nickel monoaluminide (NiAl) [#221], held under 2 GPa of isotropic tension by r2SCAN → a-axis length 2.871 Å [measured: NiAl (B2, Pm-3m) at ambient pressure: a = 2.88 Å (kappa-iii precipitate in cast nickel-aluminium bronze)]
bare Mo(110), reaction Mo(PhEt)2 → Mo(PhEt)* + PhEt* (Mo(PhEt)2 = bis(ethylbenzene)molybdenum) at a full inhibitor layer of butanal (bound by butanal → C4H7O* + ½ H2; 5.9 per nm²), less one molecule per cell,, 1.54 nm² cell by optB88-vdW//r2SCAN+rVV10 (remark: not checked against measurements; a structure isn't fully relaxed; from a constrained structure, not a true saddle; the inhibitors move aside, over an unknown barrier) → E$_{TS}$ − E(separated reactants) 7.26 eV, surface reaction barrier starting from the adsorbed state 8.14 eV, ΔE‡ shift of the TS level by the inhibitor (inhibited − uninhibited, best site on each) 10.19 eV
amorphous In2O3, In atom (bonded to 5 O; 2.64 Å from the defect) at an O vacancy holding two H (charge +2; as one H on metal and a hydroxyl; the missing O was bonded to 4 In; nearest metals In at 2.0 Å, In at 2.1 Å, In at 2.7 Å, In at 2.8 Å and In at 3.8 Å) by LAK on r2SCAN geometries (remark: such values missed their lab check, which had only other elements; a learned potential made the glass) → QCC C_Q for In-115 176 MHz
single gas-phase pair of neutral S and Os atoms, lowest-lying state found, measured from the free-atom dissociation limit by scalar-relativistic MP2 (remark: not checked against measurements; lacks spin-orbit coupling, which matters here; far from CCSD(T), as second order isn't enough) → E$_{int}$ at R = 1.4 Å 12.76 eV